| Crystal | Space group | Functional | Frohlich parameter (hole) | Dimensionless Fröhlich coupling strength for conduction electrons |
|---|---|---|---|---|
| tetragonal ordered CuIn0.5Ga0.5S2 | I-4 | DFT (r2SCAN) | 0.65 | 0.23 |